At the HSE12 level, Ca<sub>3</sub>Pt<sub>3</sub>Ni<sub>2</sub>PdGe<sub>6</sub> (F222) (remark: doubtful: it includes the strain energy of another functional's geometry) shows an E<sub>mix</sub> (ref. CaPtPdGe<sub>2</sub> and CaPtNiGe<sub>2</sub>, both I-4m2) of -10.62 meV per atom.